{"compound": "LaSBr", "space_group": "P21/c", "experimental value": "LaSBr (CeSI type, orthorhombic, Pbca): density 4.72 g/cm³ (X-ray density)", "method": "r²SCAN+D4", "mass density [g/cc]": 4.68, "formation energy ΔEcp relative to the most competing phases [meV atom⁻¹]": -9}
{"compound": "RbBiTi2O6", "space_group": "#38", "method": "DFT (LDA)", "mass density [g/cc]": 6.41}
{"compound": "Li5La2Y", "space_group": "#123", "method": "DFT-r2SCAN", "mass density [g/cc]": 3.05, "atomization energy per atom [eV atom⁻¹]": 2.45, "total density of states (TDOS) at EF [per eV per atom]": 0.749}
{"compound": "NaF", "space_group": "#132", "experimental value": "NaF (Fm-3m): cohesive energy 760 kJ/mol (atomization energy of the solid, per formula unit); NaF (cubic, Fm-3m): density 2.79 g/cm³ (single crystal, 298 K)", "method": "r²SCAN+rVV10", "mass density [g/cc]": 2.60, "formation energy ΔEcp relative to the most competing phases [meV atom⁻¹]": 37, "atomization energy per atom [eV atom⁻¹]": 3.95}
{"compound": "NaBa4Al3N6", "space_group": "#229", "method": "DFT-r2SCAN", "mass density [g/cc]": 4.11, "formation energy ΔEcp relative to the most competing phases [meV atom⁻¹]": 489, "atomization energy per atom [eV atom⁻¹]": 4.05}
{"compound": "Cr2Be3B", "space_group": "#194", "method": "DFT-PBEsol", "mass density [g/cc]": 4.90, "total density of states (TDOS) at EF [per eV per atom]": 0.38}
{"compound": "scheelite CeGeO4", "method": "r²SCAN+rVV10", "mass density [g/cc]": 6.41, "formation energy ΔEcp relative to the most competing phases [meV atom⁻¹]": 34, "atomization energy per atom [eV atom⁻¹]": 6.10}
{"compound": "CsPbBiSe3", "space_group": "#156", "system": "nonmagnetic calculation", "method": "r²SCAN+rVV10", "mass density [g/cc]": 6.75, "atomization energy per atom [eV atom⁻¹]": 3.26}